Calculated properties

hexagonal Zr3Nb2MoN6 (P-6m2), W at the Nb position (W_Nb), 1-in-8 replacement by r2SCAN+SOC => D(E) averaged from about 0.4 eV below to about 0.4 eV above E_F 0.422 states/eV per atom
tetragonal Ti2CrIr (P4/mmm) by LDA => D(E) averaged from about 0.4 eV below to about 0.4 eV above E_F 0.858 states/eV per atom
tetragonal Ba2Au (I4/mmm) by r2SCAN => D(E) averaged from about 0.4 eV below to about 0.4 eV above E_F 0.883 states/eV per atom
orthorhombic Ba4PdZn3 (Pmm2), neutral Zn-site vacancy (V_Zn) (site 1 of 3), 32-atom supercell by r2SCAN+SOC => D(E) averaged from about 0.4 eV below to about 0.4 eV above E_F 0.855 states/eV per atom
triclinic Hf2Ta3Mo3C8 (P1), neutral antisite Mo on the Ta sublattice (Mo_Ta) (site 2 of 3), 32-atom supercell by r2SCAN (remark: doubtful: the cells may differ in a second way, such as a distortion that only some of them made, so their differences needn't come from the stated change) => D(E) averaged from about 0.4 eV below to about 0.4 eV above E_F 0.284 states/eV per atom
A15 Cr3Ge, Ag at the Cr position (Ag_Cr), 1-in-24 replacement by N12 => D(E) averaged from about 0.4 eV below to about 0.4 eV above E_F 0.874 states/eV per atom
orthorhombic CoPtO3 (Cmmm) by PBEsol => D(E) averaged from about 0.4 eV below to about 0.4 eV above E_F 0.525 states/eV per atom, spin polarization ratio near the Fermi energy -62.90 %, largest on-site spin moment 2.388 μB
cubic HfIrCoAl (F-43m), neutral Al-site vacancy (V_Al), 32-atom supercell by PBEsol => D(E) averaged from about 0.4 eV below to about 0.4 eV above E_F 0.416 states/eV per atom, spin polarization ratio near the Fermi energy 37.59 %, net magnetic moment of the simulation cell (spin only) 4.992 μB, largest on-site spin moment 0.729 μB
Ba2GaTe4 (P21/m), neutral H interstitial, 28-atom cell by PBEsol (remark: doubtful) => D(E) averaged from about 0.4 eV below to about 0.4 eV above E_F 0.161 states/eV per atom
Y3Pt12Ga (P4/mmm), neutral Pt vacancy (site 5 of 5), 32-atom cell by PBEsol => D(E) averaged from about 0.4 eV below to about 0.4 eV above E_F 0.602 states/eV per atom
rhombohedral Pt3NiCuAl3 (R3), neutral antisite Pt on the Al sublattice (Pt_Al), 32-atom supercell by PBEsol => D(E) averaged from about 0.4 eV below to about 0.4 eV above E_F 0.410 states/eV per atom
monoclinic Zr4Nb2C3N3 (C2/m), neutral antisite C on the N sublattice (C_N) (site 1 of 2), 36-atom supercell by HSE06 => D(E) averaged from about 0.4 eV below to about 0.4 eV above E_F 0.219 states/eV per atom
trigonal Mg3Zn8Sn (P3m1) by r2SCAN+D3(BJ) => D(E) averaged from about 0.4 eV below to about 0.4 eV above E_F 0.265 states/eV per atom
trigonal InGa5N5Sb (P3m1), P at the N position (P_N) (site 3 of 5), 1-in-15 replacement by LDA => D(E) averaged from about 0.4 eV below to about 0.4 eV above E_F 0.128 states/eV per atom
triclinic Sc4Al2As5Se (P1) by SOGGA => D(E) averaged from about 0.4 eV below to about 0.4 eV above E_F 0.335 states/eV per atom, energy relative to the composition-weighted average of Sc6As5Se and Al6As5Se in their C2/m forms 92.16 meV per atom
tetragonal CeMo2CSi2 (P4/mmm) by r2SCAN => D(E) averaged from about 0.4 eV below to about 0.4 eV above E_F 1.184 states/eV per atom